{"compound": "InGaZnO₄ in the amorphous phase", "system": "O atom (bonded to 2 In, 1 Ga and 1 Zn; 3.76 Å from the defect) at interstitial H (charge +1; as a hydroxyl; nearest metals Zn at 2.3 Å, Zn at 2.3 Å, Zn at 2.6 Å, Zn at 2.6 Å and In at 2.8 Å)", "method": "DFT-r2SCAN", "remark": "such values missed their lab check; a learned potential made the glass", "electric quadrupole coupling constant C_Q of the O-17 nucleus [MHz]": 2.31, "EFG asymmetry parameter η": 0.61}